Computed values

(101)-oriented alpha-cristobalite SiO2 with 4.9 Q3 Si-OH surface sites per nm², band of the bend of OH bonded to Si (mixed with the Si-O stretch of OH bonded to Si; motion of the slab's own bonds; the lower in wavenumber of 2 such; one mode per cell) at the reacting site before the step O-SiMe3* + ZrCl4 → O-ZrCl3* + SiMe3Cl (earlier: SiMe3(NMe2) binds at O-H and loses NMe2 as HNMe2), slab model with a cell area of 1.6 nm²; r²SCAN+rVV10 (remark: not checked against measurements); infrared intensity (per cell, field normal to the surface) 0.4 km/mol